{"formula": "LiKO(001) surface", "sg": "Cmce, orthorhombic", "case": "t_film = 9.6 Å", "xc": "DFT-r2SCAN", "electron affinity χ [eV]": 1.74}
{"formula": "ZrLi2Na2S2O2", "sg": "C2/m, monoclinic", "xc": "DFT-r2SCAN", "orientationally averaged effective hole mass (harmonic average) [mₑ]": 0.670}
{"formula": "cubic Laves phase Cr2Ti", "case": "Ti-site Ta, 1 out of 8", "xc": "WC", "average DOS within approximately ±0.4 eV of the Fermi level [states/eV per atom]": 0.648}
{"formula": "Sn4HfSe10", "sg": "P-3m1, trigonal", "case": "Sn-site Bi (site 1 of 2), 25% Bi substitution", "xc": "r²SCAN+D3(BJ)", "cell parameter a [Å]": 3.830, "c [Å]": 31.22, "mean dopant–neighbour distance over the 6 closest atoms [Å]": 2.839, "volume change per atom [%]": 1.413}